Simulation summary

MgZnSe2 (R-3m) (+2% biaxial strain in the (0001) plane) was studied in GGA-PBEsol, where its ΔE vs. the undeformed cell equals 6.600 meV/atom and its direction-averaged in-plane stress σip (positive for tension) equals 2.752 GPa.
Within r²SCAN, ordered Mg0.5Zn0.5O (Pmmn, No. 59) (+3% biaxial strain in the (100) plane, other dimensions held) is found to have a mean NN distance of 2.140 Å, a smallest first-neighbour distance of magnesium of 2.128 Å and a longest Mg–neighbour distance in the first coordination sphere of 2.180 Å.
Within PET-OMat-S (machine-learned potential), YHfPt4Si2 (P-6m2, No. 187) is found to have a mean atomic volume of 18 A^3/atom.
Within r²SCAN+D3(BJ), ordered In0.5Ga0.5S0.25Te0.75 (P3m1, No. 156) (+3% biaxial strain in the (0001) plane) is found to have a lowest zone-centre optic mode frequency (negative when imaginary) of 17.65 cm-1.
Within GFN1-xTB (tight binding), Ga4N3As (P3m1, No. 156) (-1.5% biaxial strain in the (10-10) plane) is found to have a mean atomic volume of 15 A^3/atom.
MgZrIrGa (F-43m, No. 216) was studied in LDA, where its E_form equals -0.6 eV/atom.
Al2S2Te (I41md, No. 109) was studied in GGA-PBEsol, where its E_form equals -0.9 eV/atom.
K2HgSiSe4 (I-42m, No. 121) was studied in mBJ (remark: doubtful), where its average electron effective mass equals 0.71 m0.
FeCu4S4 (I-42m, No. 121) (at 1.5 GPa) was studied in r²SCAN, where its total magnetic moment per atom equals 0.4 μB per atom.
MoRuCoSi3 (Pmm2, No. 25) was studied in HSE, where its density of states N(E) averaged over approximately EF ± 0.4 eV equals 0.328 states/eV per atom.
Sc3CuAl2 (P4/mmm, No. 123) was studied in r²SCAN, where its lowest zone-centre optic mode frequency (negative when imaginary) equals 98.42 cm-1.
SrPtGe3 (I4mm, No. 107) was studied in GGA-PBEsol, where its lowest zone-centre optic mode frequency (negative when imaginary) equals 90.09 cm-1.
CGe2Si2 (Imm2, No. 44) was studied in r²SCAN+SOC, where its mean atomic volume equals 17 A^3/atom.
Within r²SCAN, CdSc3Ag2 (P4/mmm, No. 123) is found to have a crystallographic density Dx of 6.232 g/cm3, a mean NN distance of 2.966 Å, a cell length a of 3.427 Å, a unit cell dimension c of 10.50 Å and an average nearest-neighbor distance at the 14-coordinate Cd site of 3.225 Å.
Cd3SnS3Se (R3m) was studied in GGA-PBEsol, where its crystallographic density Dx equals 6.160 g/cm3, its mean NN distance equals 2.746 Å, its cell length a equals 3.928 Å, its unit cell dimension c equals 38.20 Å and its average nearest-neighbor distance at the 6-coordinate Cd site equals 2.749 Å.
CuNiO2 (C2/m, No. 12) was studied in PBEsol+SOC, where its density of states N(E) averaged over approximately EF ± 0.4 eV equals 0.406 states/eV per atom, its max. atomic spin moment ms equals 1.069 Bohr magnetons and its maximum absolute local orbital moment equals 0.088 Bohr magnetons.